First-principles data

1. CsDyZnTe3 (space group Cmcm): r²SCAN+rVV10 crystallographic density Dx 5.81 g/cm^3, formation energy ΔEcp relative to the most competing phases -22 meV per atom; vs experiment: density 5.803 g/cm³ (orthorhombic, 153 K, calculated from X-ray cell)
2. W₄FeB₄ (space group Immm): r2SCAN meta-GGA crystallographic density Dx 14.65 g/cm^3, formation energy ΔEcp relative to the most competing phases 39 meV per atom, atomization energy per atom 7.15 eV/atom, density of states at the Fermi level 0.30 per eV per atom
3. NbMnFeCo (space group F4̄3m): r2SCAN meta-GGA crystallographic density Dx 8.37 g/cm^3, formation energy ΔEcp relative to the most competing phases 94 meV per atom, atomization energy per atom 4.82 eV/atom, density of states at the Fermi level 0.48 per eV per atom
4. AgGaAl4 (space group Cmcm): optB86b-vdW crystallographic density Dx 4.72 g/cm^3, formation energy ΔEcp relative to the most competing phases 36 meV per atom, density of states at the Fermi level 0.34 per eV per atom
5. ZrTi₂Mo (space group Fm3̄m): r2SCAN meta-GGA crystallographic density Dx 6.57 g/cm^3, formation energy ΔEcp relative to the most competing phases 159 meV per atom, atomization energy per atom 5.06 eV/atom, density of states at the Fermi level 1.25 per eV per atom
6. Sr6BiS2ClF10 (space group I4mm): r²SCAN+rVV10 crystallographic density Dx 4.64 g/cm^3, formation energy ΔEcp relative to the most competing phases 9 meV per atom, atomization energy per atom 5.13 eV/atom
7. Cr₃O₅ (space group C2/c): r²SCAN+U crystallographic density Dx 4.96 g/cm^3, formation energy ΔEcp relative to the most competing phases 11 meV per atom, density of states at the Fermi level 0.14 per eV per atom
8. NiBeAs (space group F4̄3m): r2SCAN meta-GGA crystallographic density Dx 6.28 g/cm^3, formation energy ΔEcp relative to the most competing phases 96 meV per atom, atomization energy per atom 4.04 eV/atom, density of states at the Fermi level 0.35 per eV per atom
9. ordered Sr₀.₅Ca₁.₅AlGeO₆ (space group Pm): r²SCAN+rVV10 crystallographic density Dx 4.77 g/cm^3, formation energy ΔEcp relative to the most competing phases 100 meV per atom, atomization energy per atom 5.66 eV/atom, density of states at the Fermi level 0.36 per eV per atom
10. SiC (space group P6cc): r2SCAN meta-GGA crystallographic density Dx 2.61 g/cm^3, formation energy ΔEcp relative to the most competing phases 272 meV per atom, atomization energy per atom 6.17 eV/atom; vs experiment: SiC (4H, P63mc): density 3.208 g/cm³ (288 K); SiC (β (cubic), F-43m): cohesive energy 6.34 eV per atom
11. NaNbTe2 (space group P63/mmc): r²SCAN+rVV10 crystallographic density Dx 6.15 g/cm^3, atomization energy per atom 3.99 eV/atom
12. Tm₂W₃O₁₂ (space group Pba2): r²SCANh crystallographic density Dx 6.55 g/cm^3, formation energy ΔEcp relative to the most competing phases 19 meV per atom